DFT results

compound  space group  case  theory  remark  isotropic ²⁹Si hyperfine coupling a [MHz]  axial ²⁹Si hyperfine coupling b (A∥ = a + 2b) [MHz]
β-silicon nitride  -  (P_Si–V_N) defect complex, charge -1, spin 1/2, on the N site with 3 Si at a mean 1.74 Å, about C1 symmetry, nucleus: Si with 3 N at 1.78 to 1.83 Å, 2.82 Å from the atom with the most spin  PBEsol on HSE06 geometries  this charge is never the stable one; the isotropic part lacks core polarization  -375  -18.0
c-silicon  -  point defect Osᵢ, charge 0, spin 1, about Td symmetry, nucleus: Si with 4 Si at 2.32 to 2.39 Å and 1 Os at 2.45 Å, 2.45 Å from the atom with the most spin, mean of 4 alike  HSE06 hybrid DFT  the isotropic part lacks core polarization  -11.0  5.02
4H-silicon carbide  P6₃mc, hexagonal  (V_Si–Fᵢ) defect complex, 4H polytype, charge -2, spin 1/2, on the quasi-cubic site of Si, about Cs symmetry, nucleus: Si with 4 C at 1.83 to 1.90 Å, 1.83 Å from the atom with the most spin  HSE06 hybrid DFT  the isotropic part lacks core polarization  33.1  1.13
alpha-quartz SiO2  P3221  C on Si's site next to interstitial O, charge +1, spin 1/2, about C1 symmetry, nucleus: Si with 4 O at 1.59 to 1.71 Å, 2.44 Å from the atom with the most spin  HSE06 hybrid DFT  the isotropic part lacks core polarization  8.70  -0.63